Computed values

crystal & space group & method & result & experiment \\
\hline
Au2 Ca1 Ge2 Sr1 & #187 & r2SCAN & ρ 8.19 g/cm^3; energy of cohesion 3.85 eV atom⁻¹; N(EF) 0.29 per eV per atom & - \\
Ca1 Mg1 Se2 & #166 & r2SCAN & ρ 3.98 g/cm^3; formation energy with respect to competing phases 27 meV per atom; energy of cohesion 4.08 eV atom⁻¹ & - \\
GaOF & Pmmn & r²SCAN+rVV10 & ρ 5.46 g/cm^3; formation energy with respect to competing phases 65 meV per atom; energy of cohesion 4.69 eV atom⁻¹ & - \\
TlBiSe2 (thallium bismuth diselenide) & #160 & r2SCAN & ρ 7.78 g/cm^3; formation energy with respect to competing phases 13 meV per atom; energy of cohesion 2.85 eV atom⁻¹ & - \\
Pb2 Sb1 Te4 Tl1 & #160 & rev-vdW-DF2 & ρ 7.53 g/cm^3; formation energy with respect to competing phases 13 meV per atom & - \\
Cs2CrO4 (dicesium chromate) & #12 & PBE & ρ 3.96 g/cm^3; formation energy with respect to competing phases 22 meV per atom; energy of cohesion 4.61 eV atom⁻¹ & Cs2CrO4 (orthorhombic, Pnma): density = 4.237 g/cm³ (298 K) \\
Ba1 Li1 P1 & #187 & r²SCAN+rVV10 & ρ 3.87 g/cm^3; formation energy with respect to competing phases 38 meV per atom; energy of cohesion 3.54 eV atom⁻¹ & - \\
F6 Pt1 Sc1 & #2 & r2SCAN & ρ 5.31 g/cm^3; formation energy with respect to competing phases 63 meV per atom; energy of cohesion 4.61 eV atom⁻¹ & - \\
tavorite-type iron(III) hydroxide sulfate & - & PBE & ρ 3.07 g/cm^3; energy of cohesion 4.45 eV atom⁻¹ & - \\
alpha-yttrium sulfofluoride & #129 & PBE & ρ 4.72 g/cm^3; formation energy with respect to competing phases 3 meV per atom; energy of cohesion 5.81 eV atom⁻¹ & density = 4.79 g/cm³ (tetragonal PbFCl type, X-ray density) \\
Br4 Nb1 O1 Tl1 & #5 & r²SCAN+rVV10 & ρ 5.56 g/cm^3; formation energy with respect to competing phases -24 meV per atom; energy of cohesion 3.97 eV atom⁻¹ & - \\
Li4TiS4 & P42/nmc & r²SCAN+rVV10 & ρ 1.90 g/cm^3; formation energy with respect to competing phases 52 meV per atom; energy of cohesion 4.13 eV atom⁻¹ & - \\
Au1 Cl6 Cs2 Sb1 & #139 & r2SCAN & ρ 4.22 g/cm^3; formation energy with respect to competing phases 85 meV per atom; energy of cohesion 2.90 eV atom⁻¹ & - \\
Ga2SnBi2 & R3m & r2SCAN & ρ 6.82 g/cm^3; formation energy with respect to competing phases 31 meV per atom; energy of cohesion 2.69 eV atom⁻¹; N(EF) 0.12 per eV per atom & - \\
Fe3 K8 S8 & #5 & r2SCAN & ρ 2.33 g/cm^3; energy of cohesion 3.50 eV atom⁻¹ & - \\
Cr1 F6 W1 & #148 & r²SCAN+U & ρ 5.62 g/cm^3; formation energy with respect to competing phases -25 meV per atom & - \\
Al3 F13 K2 Tl2 & #11 & r²SCAN+rVV10 & ρ 4.59 g/cm^3; formation energy with respect to competing phases 21 meV per atom; energy of cohesion 4.85 eV atom⁻¹ & - \\
GdHO (gadolinium hydride oxide) & #62 & PBE & ρ 7.25 g/cm^3; formation energy with respect to competing phases -30 meV per atom; energy of cohesion 5.24 eV atom⁻¹ & - \\
As2 Au3 Cs2 Tl1 & #166 & r²SCAN+rVV10 & ρ 8.15 g/cm^3; formation energy with respect to competing phases 115 meV per atom; energy of cohesion 3.01 eV atom⁻¹ & - \\
ilmenite-type manganese metagermanate & - & r2SCAN & ρ 5.60 g/cm^3; formation energy with respect to competing phases -11 meV per atom; energy of cohesion 5.02 eV atom⁻¹ & MnGeO3 (orthopyroxene (enstatite type), Pbca): density = 4.777 g/cm³ (X-ray lattice constants) \\
H5 Ir1 Mg2 & #129 & r2SCAN & ρ 5.63 g/cm^3; formation energy with respect to competing phases -22 meV per atom; energy of cohesion 3.21 eV atom⁻¹ & - \\
F5 Ga1 K2 & #107 & r²SCAN+rVV10 & ρ 3.04 g/cm^3; formation energy with respect to competing phases 121 meV per atom; energy of cohesion 4.13 eV atom⁻¹ & - \\
Na2 Ni1 O4 Ti1 & #51 & r²SCAN+U & ρ 4.28 g/cm^3; formation energy with respect to competing phases 15 meV per atom & Na2 Ni1 O4 Ti1 (NaFeO2 type, R-3m): density = 4.29 g/cm³ (X-ray density) \\
La2 Na2 O10 V3 & #139 & r²SCAN+U & ρ 5.21 g/cm^3; formation energy with respect to competing phases 18 meV per atom & - \\